First-principles data

rhombohedral AgSbO3 (silver antimonate) in R-3c, No. 167, temperature: 300
functional: DFT (r2SCAN)
relative weight of four-phonon processes in the scattering of heat-conducting phonons at 300 K (r2SCAN Boltzmann transport): 13 %
phonon mean free path at which the normalized cumulative κL reaches 0.5 (BTE with r2SCAN, T = 300 K): 10.9 nm

BaZrTe3 in Pnma, temperature: 300
functional: DFT (r2SCAN)
relative weight of four-phonon processes in the scattering of heat-conducting phonons at 300 K (r2SCAN Boltzmann transport): 10 %
phonon mean free path at which the normalized cumulative κL reaches 0.5 (BTE with r2SCAN, T = 300 K): 3.7 nm